compound  symmetry  system  functional  remark  result
non-crystalline Ga2O3  -  O atom (bonded to 3 Ga; 3.14 Å from the defect) at an O vacancy (charge +2; the missing O was bonded to 4 Ga; nearest metals Ga at 1.9 Å, Ga at 2.1 Å, Ga at 2.4 Å, Ga at 2.6 Å and Ga at 3.1 Å)  HSE06 on r2SCAN geometries  such values missed their lab check; a learned potential made the glass  oxygen-17 quadrupolar coupling C_Q 5.54 MHz
diamond cubic elemental silicon  Fd-3m  complex formed by N at an interstitial site and a substitutional C impurity, charge +1, Cs symmetry, atom: the defect's C, with 4 Si as neighbours  r2SCAN meta-GGA  -  single-atom spring constant k_max along the stiffest direction with all other atoms clamped 19.2 eV/Å²; on-site force constant along the intermediate principal axis (all other atoms fixed) 12.4 eV/Å²; on-site force constant along the softest direction (all other atoms fixed) 11.3 eV/Å²
ZrO2(001) in the monoclinic phase, hydroxylated with 7.5 bridge-site OH per nm²  -  etch step *Zr + *OH + HF(g) → *Zr-F + H2O(g) (HF turning OH into H2O), 1.07 nm² cell  HSE06-D3(BJ)//r2SCAN+rVV10  not checked against measurements; other bonds change too  E_rxn at the best site found, isolated reactants to isolated products -0.42 eV
(Lu, F) co-doped anatase TiO2 (1 Lu_Ti + 1 F_O in 8 f.u.)  -  lowest arrangement found, stress-free, space group Cmm2, the ideal anatase cell's axes a ≤ b, single domain at 0 K and fixed strain  DFT-LDA  the same calculation in r2SCAN+rVV10 missed its lab check  b-axis relative permittivity between −1 and +1 MV/cm 77.8; P(1 MV/cm) − P(0) along b 6.80 μC cm⁻²; W_st (1 MV/cm, E ∥ b) 3.24 J/cm³
Pd15P2  R-3  r2SCAN structure  r2SCAN + Boltzmann transport with a constant relaxation time  this method missed its lab check on Hall coefficients for a constant mean free path; the mean Hall coefficient's sign depends on the scattering that is assumed  ordinary low-field Hall coefficient R_H for B ∥ a at 295 K (negative for electrons) -5.77 ×10⁻¹⁰ m³/C; ordinary part of the weak-field Hall coefficient at 295 K for H//c (R_H < 0 if electron-like) -4.96 ×10⁻¹⁰ m³/C; ordinary Hall effect (OHE) coefficient averaged over orientations at 295 K (weak field, negative for electrons) -5.50 ×10⁻¹⁰ m³/C
cubic diamond (carbon)  -  lattice vacancy, net spin 3 μB at charge -1 and 2 μB at charge -2  r2SCAN + one-dimensional multiphonon theory with HSE06 coupling  from an extrapolated curve; other routes probably dominate; such values missed their lab check badly, and real capture can be far faster  direct nonradiative multiphonon electron capture cross section at T = 300 K, initial charge state -1 2.9e-19 cm²
elemental tantalum (Ta)  Im-3m  substitutional Sn impurity  r2SCAN + defect scattering theory  -  dilute-limit defect resistivity per at.% 6.73 μΩ cm per at.%
ordered Hf0.5Zr0.5O2  P-1  Si replacing Zr, an ordered alloy  r2SCAN meta-GGA  -  net atomic charge of Si from Bader analysis, defect charge state +4 3.31 e; net atomic charge of Si from Bader analysis, defect charge state +2 3.31 e; net atomic charge of Si from Bader analysis, defect charge state 0 3.27 e; net atomic charge of Si from Bader analysis, defect charge state -1 2.50 e; net atomic charge of Si from Bader analysis, defect charge state -2 1.86 e
the reaction CH2NH* → CH2N* + H* on Cu(111)  -  -  rev-vdW-DF2  not checked against measurements  reaction energy with each species adsorbed separately 0.21 eV
gas-phase ion-pair formation e⁻ + GeH2(NHMe2) → GeH2⁻ + HNMe2⁺ + e⁻  -  -  r2SCAN-D4//ωB97X-D3(BJ)  not checked against measurements  thermodynamic threshold (T = 0 K) 7.96 eV
perovskite modification of CaGeO3  -  stress-free, space group Pnma, pseudocubic axes a ≤ b ≤ c  DFT (PBEsol)  the same calculation in r2SCAN+rVV10 missed its lab check  soft-mode frequency ω_s in the a direction 210 cm-1; soft phonon frequency for polarization along b 252 cm-1; ω_soft (E ∥ c) 252 cm-1; a-axis soft-mode contribution normalized to the a-axis ionic dielectric constant 0.29; fraction of the b-axis ionic permittivity due to the soft mode 0.11; proportion of the ionic dielectric response along c arising from the soft phonon 0.11
Si3N4 on polar-face Al0.25Ga0.75N  -  N vacancy (charge +3; 2.3 Å into the amorphous Si3N4 from the interface at the N face (000-1) of Al0.25Ga0.75N; nearest its centre are N at 1.7 Å, Si at 2.2 Å and Si at 2.3 Å) in a stack  PBEsol on HSE06 geometries  atoms' shifts narrowly missed their lab check; one small model of the interface; includes a wider rearrangement of the stack  defect-induced initial-state N 1s core-level shift for one atom 3.5 Å from the defect center 0.70 eV